Simulation summary

La₃Ag₂Al₇ (R3̄m) was studied in r2SCAN, where its La 5d PDOS per atom integrated over occupied states equals 2.4, its mean energy of the filled lanthanum 5d states measured from the Fermi level equals -2.04 eV, its La 4f PDOS per atom integrated over occupied states equals 0.1, its mean energy of the filled lanthanum 4f states measured from the Fermi level equals -1.44 eV, its Ag 4d PDOS per atom integrated over occupied states equals 9.7 and its mean energy of the filled silver 4d states measured from the Fermi level equals -5.70 eV.

La₂Ni₃Zn₂ (C2/m) was studied in r2SCAN, where its Zn 3d PDOS per atom integrated over occupied states equals 9.9 and its mean energy of the filled zinc 3d states measured from the Fermi level equals -7.45 eV.

RbAgAuBr₆ (P1) was studied in r²SCAN+rVV10, where its Br 4p PDOS per atom integrated over occupied states equals 5.4 and its DOS-weighted average of E − E_VBM over occupied Br 4p states equals -2.01 eV.

Within r2SCAN, CuGa3P2Se2 (P-4m2) is found to have a Cu 3d PDOS per atom integrated over occupied states of 9.8, a DOS-weighted average of E − E_VBM over occupied Cu 3d states of -1.84 eV, a Ga 4s PDOS per atom integrated over occupied states of 1.0, a DOS-weighted average of E − E_VBM over occupied Ga 4s states of -7.93 eV, a Ga 4p PDOS per atom integrated over occupied states of 1.8 and a P 3p PDOS per atom integrated over occupied states of 3.7.

Within r2SCAN, CaYPd₄In₂ (P6̄m2) is found to have an In 5p PDOS per atom integrated over occupied states of 2.2 and a mean energy of the filled indium 5p states measured from the Fermi level of -2.77 eV.

Within r²SCAN+rVV10, Sc₆SnTe₅ (C2/m) is found to have a Te 5s PDOS per atom integrated over occupied states of 1.7, a mean energy of the filled tellurium 5s states measured from the Fermi level of -12.83 eV, a Te 5p PDOS per atom integrated over occupied states of 4.7 and a mean energy of the filled tellurium 5p states measured from the Fermi level of -4.50 eV.

Ba₂GeO₂Te₂ (P2₁/m) was studied in r²SCAN+rVV10, where its Ba 5p PDOS per atom integrated over occupied states equals 5.9, its DOS-weighted average of E − E_VBM over occupied Ba 5p states equals -12.73 eV, its Ge 4s PDOS per atom integrated over occupied states equals 0.9, its DOS-weighted average of E − E_VBM over occupied Ge 4s states equals -8.28 eV, its Ge 4p PDOS per atom integrated over occupied states equals 1.7 and its DOS-weighted average of E − E_VBM over occupied Ge 4p states equals -4.93 eV.

Ba2Au5Sn3 (Ibam) was studied in r2SCAN, where its Sn 5p PDOS per atom integrated over occupied states equals 3.2 and its mean energy of the filled tin 5p states measured from the Fermi level equals -2.89 eV.